Simulation summary

r2SCAN+rVV10 predicts that cubic CuCl(110) grown on cubic AlP(110) has a work of separation of 1.35 J/m², a shortest distance across of 2.17 Å and an interface dipole of -0.49 eV.

r2SCAN+rVV10 predicts that tetragonal Ni₃P(100) grown on cubic InP(110) has a shortest distance across of 2.15 Å and an interface dipole of 0.19 eV.

r2SCAN with HSE06 band edges gives amorphous HfSiO₄ with a crystalline Zr₃HfN₄ metal gate, with 7 O/nm² at the interface (remark: a learned potential made the glass; doubtful) a hole barrier of 4.066 eV.

r2SCAN+rVV10 gives α-Ga(001) grown on hexagonal ZnS(0001)A [4H polytype] a shortest distance across of 2.32 Å and an interface dipole of -0.98 eV.

r2SCAN+rVV10 with HSE06 band edges gives RuAl(110) on Sr-ended SrZrO3(101) (orthorhombic perovskite structure) an electron barrier of 1.75 eV.

HSE06+SOC gives In₀.₅₆₂₅Ga₀.₄₃₇₅As₀.₇₅P₀.₂₅/InP on InP(110) an electron barrier from the first layer into the second of 0.244 eV, a hole barrier from the first layer into the second of 0.368 eV, a calculated first layer's gap of 0.772 eV and a calculated second layer's gap of 1.384 eV.

r2SCAN+rVV10 gives α-CdP₂(100) grown on hexagonal BeO(10-10) a work of separation of 0.43 J/m², a shortest distance across of 2.50 Å and an interface dipole of 0.14 eV.

r2SCAN+rVV10 predicts that P63/mmc Ru(10-11) on P21 AsS2(100) (remark: this method failed a lab check: work of separation) has a work of separation of 3.42 J/m².

r2SCAN+rVV10 predicts that cubic FeCo(110) grown on hexagonal MoSe₂(0001) (remark: this method failed a lab check: work of separation) has a work of separation of 1.14 J/m².

r2SCAN+rVV10 with HSE06 band edges predicts that orthorhombic LaInO₃(100) with a rock-salt HoS(100) overlayer (remark: this method failed a lab check: a barrier's change between two metals on one substrate; 4f levels left out) has an electron barrier of 0.13 eV and a hole barrier of 4.22 eV.

r2SCAN+rVV10 gives orthorhombic PdGe(011) grown on trigonal GeO₂(10-10) a shortest distance across of 1.75 Å.

DFT-r2SCAN predicts that amorphous Y₀.₇Al₀.₃O₁.₂₉N₀.₁₄ on a 4H-SiC substrate (remark: a learned potential made the glass) has an insulator density of 4.453 g/cm³ and an insulator's optical permittivity of 3.676.